## Sc-Zn-Al compound Sc2ZnAl3 (P63/mmc), (10-10) slab, 13.8 Å thick film
r2SCAN meta-GGA results
density of states within about 0.2 eV of the Fermi level: 0.727 states/eV per atom